Computed values

When CoSnGe in F-43m, no. 216 is calculated with RPA@r2SCAN, the energy of mixing ΔE_mix (reference states: CoSn2 and CoGe2, both in space group Fm-3m) is 46.31 meV per atom.